Simulation summary

monoclinic Zn3AuY (space group P2_1/m) by r²SCAN -> reflectance (450 nm) 60 %, reflectance (550 nm) 65 %, reflectance (633 nm) 65 %, reflectance (650 nm) 66 %
tetragonal ZnYSi (space group I4_1md) by r²SCAN -> field gradient Vzz (Si) -0.57 ×10²¹ V/m², field gradient's asymmetry (Si) 0.26